Crystal & Space group & System & Method & Remark & Result \\
\hline
TiMnIrSn & F-43m & (110) surface, 6.5 Å film & r²SCAN & doubtful & total magnetic moment per atom 0.95 μB/atom \\
ScGaAl2O6(10-10) slab & P-3m1 & 5.4 Å thin film & PBEsol & - & surface energy per unit area 1.09 J m-2 \\
Rb4Al3InBi4H4 & P3m1 & - & MACE-MPA-0 (machine-learned potential) & - & mean atomic volume 29.6 A^3/atom \\
W4MoS7Se3 & Cm & - & r²SCAN+D3(BJ) & - & mean atomic volume 18.8 A^3/atom \\
BaCaHf2O6 & Imm2 & neutral oxygen monovacancy (site 3 of 3), 30-atom host supercell, chemical potentials taken from the elemental phases & MACE-MPA-0+D3(BJ) (machine-learned potential) & - & ΔE_f 6.61 eV \\
NbTi2C3(10-10) slab & P-3m1 & 8.0 Å thin film & r²SCAN & - & N(E) within ~0.2 eV of E_F 0.271 states/eV per atom \\
TiFe7 & Im-3m & neutral iron monovacancy (next to 6 Fe and 2 Ti), 32-atom host supercell, Ti-rich regime & PET-OMat-S (machine-learned potential) & - & ΔE_f 1.68 eV \\
RuIr4Co3 & P4/mmm & (110) surface, 5.6 Å film & N12 & - & calculated band gap 0.00 eV \\
Ti3FeIr2 & P4/mmm & - & r²SCAN & - & enthalpy of formation -0.70 eV/atom \\
Na2AlGaP2H2 & Cm & - & r²SCAN & - & enthalpy of formation -0.53 eV/atom \\
Sc3Rh2In3 & P-62m & - & PET-OMat-S (machine-learned potential) & - & mean atomic volume 20.1 A^3/atom \\
LaSe2 & Pma2 & antimony-on-selenium substitution (site 4 of 4), on 1 of 16 sublattice sites & PBEsol & doubtful & total spin magnetic moment of the cell 0.246 μB; maximum site-projected spin moment 0.038 μB \\